optB86b-vdW predicts that Sr2Ca4TeSe2S3 (C2) (remark: doubtful: it includes the strain energy of another functional's geometry) has an energy of mixing from Sr2Ca4TeSe5 and Sr2Ca4TeS5 in the C2 structure of 5.815 meV/atom.